First-principles data

r2SCAN+rVV10 run on La3BiN (space group Pm-3m, No. 221) finished: absorption of a small sphere in water (400 to 700 nm) = 18 μm²/μm³, absorption of a small sphere in water (700 to 1350 nm) = 12 μm²/μm³
r2SCAN+U shifted to the HSE06 gap run on TaV2MoO6 (space group R3, No. 146) finished: calculated onset above band gap = 0.03 eV, onset of direct absorption at 10 per μm = 2.46 eV, direct absorption at 589 nm = 0.00 per μm, efficiency of an ideal solar cell 0.5 μm thick by direct absorption = 17.7 %